Computed values

Q: What does r²SCAN+D3(BJ) give for a free-standing 2D crystal of SnZnSe₂ (R3m) (1 layer)?
A: The calculated band gap is 1.48 eV.

Task: estimate the DFT-PBE result for the point defect Hf_Ti in TiWAl₄ (Amm2) (16.7% Hf).
Answer: density of states within about 0.4 eV of the Fermi level 0.568 states/eV per atom

Task: estimate the rev-vdW-DF2 result for a sheet of PbC2O4 (P-1) (2 layers).
Answer: mean distance to the nearest neighbour 1.426 Å, height between the outermost atoms 8.415 Å and mean spacing of the layers 4.786 Å

Task: estimate the DFT (LDA) result for a sheet of AlBN2.
Answer: electron affinity 2.18 eV

Q: What does DFT (LDA) give for the neutral point defect Fᵢ in Si₃C₂ (R-3m) (40-atom cell, Si-rich) (remark: doubtful: it includes the strain energy of another functional's geometry)?
A: The formation energy is -1.33 eV.

Task: estimate the DFT-PBE result for ScNi₂Si₂ (I4/mmm).
Answer: lattice constant a 3.822 Å and lattice constant c 9.588 Å
Experimentally, ScNi2Si2 (I4/mmm) has a = 3.806, c = 9.579 Å (tetragonal).

Q: What does DFT (LDA) give for a sheet of BiSb3Se3Te3 (Cm) (2 layers)?
A: The electron affinity is 5.04 eV.

Q: What does DFT (r2SCAN) give for the (001) surface of B20 PtAl (P213) (7.4 Å film)?
A: The density of states within about 0.2 eV of the Fermi level is 0.297 states/eV per atom.

Q: What does DFT (r2SCAN) give for the point defect S_N in Ta₂NbN₃ (P-6) (1 in 18)?
A: The density of states within about 0.4 eV of the Fermi level is 0.165 states/eV per atom.

Task: estimate the DFT (r2SCAN) result for the (11-20) surface of rhombohedral Al4C3 (R-3m) (8.3 Å film).
Answer: ionization potential 4.86 eV

Q: What does PBE+D3 give for the Cd₂HgF₆(100) surface (Immm) (7.7 Å film)?
A: The calculated band gap is 2.38 eV.

Q: What does DFT-PBE give for the (10-10) surface of Hf2CO (R-3m) (5.6 Å film)?
A: The surface energy is 2.42 J/m².

Q: What does HSE06@PBE give for the neutral point defect Hᵢ in GaAl₅N₆ (R3) (48-atom cell)?
A: The calculated widest gap near the Fermi level is 3.380 eV, the calculated gap between filled and empty levels is 1.092 eV, the net spin moment of the cell is 0.997 μB and the largest spin moment on one atom is 0.200 μB.

Q: What does DFT (LDA) give for a (110)-oriented film of GaAlN₂ (about 8 Å thick ({100} on the underlying cubic axes), with Y for the outermost Al)?
A: The calculated band gap is 0.00 eV.

Task: estimate the DFT (LDA) result for TiVSi4 (P21/m).
Answer: formation energy -0.48 eV per atom

Q: What does DFT-PBE give for Ca₂WSeO₈ (I-4) (remark: doubtful)?
A: The hole mass (harmonic mean over directions) is 4.596 m_e.

Task: estimate the DFT (LDA) result for the nickel diantimonide(001) surface (Pnnm) (9.7 Å film).
Answer: calculated band gap 0.00 eV

Q: What does DFT (r2SCAN) give for the neutral point defect V_Zn in Mg₂ZnO₃ (P2₁/m) (24-atom cell)?
A: The mean outward shift of the defect site's first shell of neighbours is 0.095 Å and the largest shift of a host atom is 0.127 Å.

Task: estimate the HSE06@PBE result for the gallium sesquitelluride(010) surface (Cc) (12.9 Å film).
Answer: ionization potential 5.31 eV

Task: estimate the optB88-vdW result for the SnGe₄C(11-20) surface (P3m1) (5.9 Å film).
Answer: work function 4.51 eV

Q: What does DFT (r2SCAN) give for the point defect P_Si (next to 1 Ge and 3 Sn) in Si₂GeSn (R3m) (1 in 14)?
A: The lattice constant a is 4.088 Å, the lattice constant c is 20.05 Å, the mean distance from the doped site to its 4 nearest neighbours is 2.522 Å and the change in volume per atom is -0.373 %.

Task: estimate the DFT-PBEsol result for the neutral point defect V_Ga (site 2 of 2) in Ga₃AlAs₄ (P-4m2) (under +1% of biaxial strain in the (001) plane, 32-atom cell).
Answer: mean outward shift of the defect site's first shell of neighbours -0.226 Å and largest shift of a host atom 0.238 Å

Task: estimate the HSE06+D3(BJ) result for the rock-salt strontium monotelluride(110) surface (14.0 Å film).
Answer: ionization potential 4.64 eV

Q: What does vdW-DF-cx give for the neutral point defect Bᵢ in B₅P₃As₂ (R3m) (40-atom cell, from the pure elements) (remark: doubtful: it includes the strain energy of another functional's geometry)?
A: The formation energy is 4.91 eV.